DFT results

crystal  symmetry  case  method  remark  electron density-of-states effective mass (HSE06) [mₑ]
Sn(SO4)2  P21/c  carriers: electrons  HSE06 with spin-orbit coupling where it matters, at 300 K  -  0.59
HfAuIn  No. 216  carriers: electrons  HSE06 with spin-orbit coupling where it matters, at 300 K  -  0.95
gallium phosphate  No. 82  -  HSE06 with spin-orbit coupling where it matters, at 300 K  -  0.55
Mg$_3$ZnO$_4$  No. 65  -  HSE06 with spin-orbit coupling where it matters, at 300 K  -  0.33
SrSi$_4$O$_9$  No. 150  -  HSE06 with spin-orbit coupling where it matters, at 300 K  -  0.52
WSiO$_5$  No. 15  -  HSE06 with spin-orbit coupling where it matters, at 300 K  -  2.83
Mg$_3$Be$_8$Al$_6$Ge$_2$N$_{16}$  No. 164  -  HSE06 with spin-orbit coupling where it matters, at 300 K  -  0.43
Si2O3Cl2  I213  -  HSE06 with spin-orbit coupling where it matters, at 300 K  -  0.52
CaNdAlO$_4$  No. 129  -  HSE06 with spin-orbit coupling where it matters, at 300 K  without spin-orbit coupling  0.80
Zn$_2$GaPN$_4$  No. 7  -  HSE06 with spin-orbit coupling where it matters, at 300 K  -  0.31
Mg$_3$Zn$_2$O$_5$  No. 139  -  HSE06 with spin-orbit coupling where it matters, at 300 K  -  0.34
BeGeN$_2$  No. 33  -  HSE06 with spin-orbit coupling where it matters, at 300 K  -  0.37
Ga$_2$Al$_5$IrO$_{12}$  No. 2  carriers: electrons  HSE06 with spin-orbit coupling where it matters, at 300 K  -  0.38
strontium tetraborate  No. 31  -  HSE06 with spin-orbit coupling where it matters, at 300 K  -  1.19
Al4Ge3O12  P2/m  -  HSE06 with spin-orbit coupling where it matters, at 300 K  -  0.44
Tl$_8$Ge$_5$O$_{14}$  No. 167  carriers: electrons  HSE06 with spin-orbit coupling where it matters, at 300 K  -  1.96